Computed values

* gas-phase ligand exchange Ni(dmap)2 + Si2H6 → NiH(dmap) + CH3N(CH3)CH2CH(CH3)OSiH2SiH3, dmap: 1-dimethylamino-2-propoxide: PBE0-D3(BJ)//ωB97X-D3(BJ) (remark: not checked against measurements) transition-state enthalpy at 298 K (relative to the separated reactants, triplet path, step 2 of 2) -5.3 kJ/mol
* reaction Ni(dmap)2* → Ni(dmap)* + dmap* on Al/Ni-terminated NiAl(110) precovered with 1.8 dmap per nm², 1.64 nm² cell, dmap: 1-dimethylamino-2-propoxide: r2SCAN+rVV10//rev-vdW-DF2 (remark: the same calculation in rev-vdW-DF2 missed its lab check on clean surfaces' barriers; the layer rearranges into a higher form than its reference, and a lower one may exist; the search may have missed a lower arrangement of the layer; the clean surface was searched harder than the layer; DFT didn't follow the whole path; it binds differently on the clean surface; the clean surface's value is doubtful) energy of the transition state less that on the clean surface, both relative to the gas 1.12 eV
* Σ11 (113)[1-10] symmetric tilt grain boundary in fluorite NiSi2, uniaxial tensile strain along the GB normal, no Poisson contraction, 0 K, 42-site bicrystal, narrowest width 3.8 Å, GB separation 12 Å, cutoff energy 450 eV: RPBE (remark: not checked against measurements; a rearranged structure's, as it gave way in part first, so it may depend much on the loading steps; usually a few % past an instability) ideal tensile strength (the highest normal stress) 16.2 GPa
* amorphous indium gallium zinc oxide with an atomic ratio of In:Ga:Zn = 3:1:1, O atom (bonded to 3 In; 2.93 Å from the defect) at an O vacancy with one H 3.9 Å away (charge +1; as H on metal; the missing O was bonded to 1 In and 3 Zn; the metals nearest to the vacant site are Zn at 2.0 Å, Zn at 2.1 Å, Zn at 2.4 Å, In at 2.5 Å and In at 3.0 Å): HSE06 on r2SCAN geometries (remark: such values missed their lab check; a learned potential made the glass) quadrupole coupling C_Q of ¹⁷O 5.05 MHz
* SnSSe (S-Sn-Se from the bottom) on HfSe2 bilayer in AbC AbC stacking, stacking sequence read from the bottom up, capital letters denote anions, lattice-matched by strain: optB86b-vdW (remark: not checked against measurements) valence band maximum relative to the vacuum above -5.464 eV, conduction band minimum relative to the vacuum above -5.255 eV
* O vacancy with added H near the amorphous HfO2/amorphous Al2O3 interface, in the amorphous Al2O3, 0.1 Å away from interface 1: HISS (remark: one site in one model; not checked against measurements) binding energy (positive if bound) relative to a free H atom (charge +1 before and after) 3.83 eV, binding energy (positive if bound) relative to a free H atom (charge 0 before and after) 2.09 eV, binding energy (positive if bound) relative to a free H atom (Fermi level at the CBM of amorphous HfO2) 3.23 eV
* 4H-SiC, F_i-F_C pair, at a cubic (k) C lattice site, total spin moment 1 μB in the +1 charge state and 0 μB in the 0 charge state: HISS mass-weighted displacement ΔQ between the charge states (+1/0) 0.50 amu^½ Å, largest displacement of an atom between the charge states (+1/0) 0.05 Å
* chlorinated α-Al2O3(0001), with 5.1 terminal Cl and 5.1 bridging OH per nm², Zn atom (in C2H5Zn; bonded to C, and to 2 O of the surface) of the adsorbed product of the step O-H* + ZnEt2 → O-ZnEt* + C2H6, coverage 0.73 per nm²: r2SCAN ΔSCF on r2SCAN+rVV10 geometries (remark: not checked against measurements; the product may have lower forms) core-level Zn 2p3/2 binding-energy shift (relative to Zn bonded to 2 C in gaseous ZnEt2) 0.52 eV, initial-state part of the Zn 2p3/2 shift (relative to Zn bonded to 2 C in gaseous ZnEt2) 1.44 eV, final-state (screening) part of the Zn 2p3/2 shift (relative to Zn bonded to 2 C in gaseous ZnEt2) -0.92 eV
* zero-bias MIM junction of FE Hf0.5Zr0.5O2(001) (Pca2_1) with Au(111) on both sides, 8 cation planes thick, ordered alloy, fcc Au strained to fit the film, abrupt single-domain model, polarization counted from cubic fluorite, polarized from bottom to top, with one O moved from the film's outermost layer into the electrode at the bottom interface, one per 79 Å², neutral cell, planes counted from the interface that the polarization points away from: r2SCAN+rVV10 (remark: not checked against measurements; an electrode reconstructed) defect-induced band shift relative to the Fermi level in cation plane 1 -0.77 eV, defect-induced band shift relative to the Fermi level in cation plane 2 -0.82 eV, defect-induced band shift relative to the Fermi level in cation plane 3 -0.65 eV, defect-induced band shift relative to the Fermi level in cation plane 4 -0.47 eV, defect-induced band shift relative to the Fermi level in cation plane 5 -0.29 eV, defect-induced band shift relative to the Fermi level in cation plane 6 -0.14 eV
* amorphous In-Ga oxide (In:Ga = 1:5), Ga atom (bonded to 5 O; to 4 O without the defect; 3.79 Å from the defect) at an O vacancy (charge +2; the missing O was bonded to 3 Ga; nearest metals Ga at 1.9 Å, Ga at 1.9 Å, Ga at 2.0 Å, Ga at 3.5 Å and Ga at 3.6 Å): LAK on r2SCAN geometries (remark: such values missed their lab check; a learned potential made the glass; the sign means little, as η is near 1) quadrupole coupling C_Q of ⁷¹Ga -6.3 MHz
* Au_3/SiO2(101) (α-cristobalite, 2.4 OSiMe3 nm⁻², 2.4 OH nm⁻²), no reaction with the surface: r2SCAN+rVV10 (remark: this method missed its lab check; may include a change of the surface itself; an atom lies within the surface; the two forms lie at unlike depths, so it's no preference of shape; the flat form isn't level) energy of the heaped or upright form less the flat-lying form -0.18 eV
* gallium zinc oxide (amorphous, 1 Ga per 5 Zn), O atom (neighbours Zn at 1.94 Å (which has 3 O), Zn at 1.96 Å (4 O), Zn at 2.01 Å (4 O), Zn at 2.03 Å (4 O); 2.75 Å from the defect) at an O vacancy holding one H (charge -1; as H on metal; the missing O was bonded to 5 Zn; nearest metals Zn at 2.0 Å, Zn at 2.0 Å, Zn at 2.2 Å, Zn at 2.4 Å and Zn at 2.5 Å): DFT-r2SCAN (remark: not checked against measurements; a learned potential made the glass; it may ionize in a larger cell; metals trap two of the electrons, and in HSE06 such forms are almost never as stable as charge +1; without the cell's charged background, about 0.2 eV higher per unit of positive charge; with the core hole its sign may differ) initial-state O 1s binding-energy shift (relative to its element's mean in the defect-free film) 0.15 eV, initial-state O 1s binding-energy shift (relative to the same atom without the defect) 0.28 eV